ordered InSe$_{0.5}$S$_{0.5}$ (space group P$\bar{3}$m1) / revPBE+D3(BJ) / formation energy: -0.5 eV/atom
RbKTiCl$_6$ (space group F$\bar{4}$3m) / r²SCAN / formation energy: -2.1 eV/atom
K$_2$Au$_3$ (space group Immm) / PET-MAD-S 1.6 (machine-learned potential) / formation energy: -0.4 eV/atom
ordered Mg$_{0.5}$Zn$_{0.5}$Sn$_{0.5}$Si$_{0.5}$O$_3$ (space group R3) / PBE+D3(BJ) (remark: doubtful: it includes the strain energy of another functional's geometry) / formation energy: -2.2 eV/atom
ordered LiTa$_{0.5}$Nb$_{0.5}$O$_3$ (space group R3) / PBEsol / formation energy: -2.8 eV/atom
δ-WN (space group P-6m2) / optB86b-vdW (remark: doubtful: it includes the strain energy of another functional's geometry) / formation energy: -0.3 eV/atom [expt.: formation enthalpy -24.5 kJ/mol (δ, WC-type, 298 K)]
LaNiPt$_4$ (space group Cmmm) / optB88-vdW / formation energy: -0.7 eV/atom
MoCoSi (space group Pnma) / PBE / formation energy: -0.5 eV/atom